Calculated properties

An O atom (bonded to 1 In, 1 Ga and 2 Zn; 3.34 Å from the defect) at an O vacancy (charge +2; the missing O was bonded to 1 Ga and 2 Zn; nearest metals Zn at 2.3 Å, Zn at 3.0 Å, Ga at 3.4 Å, Zn at 3.5 Å and Ga at 3.6 Å) in amorphous InGaZnO<sub>4</sub> was studied in r²SCAN (remark: not checked against measurements; a learned potential made the glass; includes a lasting rearrangement of the glass; without the cell's charged background, about 0.2 eV higher per unit of positive charge; with the core hole its sign may differ), where its initial-state contribution to the O 1s binding energy shift from the average over O atoms in the defect-free film equals 0.13 eV and its change in the atom's initial-state O 1s binding energy on introducing the defect equals -0.06 eV.